Task: estimate the r²SCAN+D3(BJ)-ATM result for monoclinic AlGaInP3 (No. 9) (remark: doubtful: it includes the strain energy of another functional's geometry).
Answer: energy of mixing from InAl2P3 and InGa2P3 in the Cc structure 1.888 meV/atom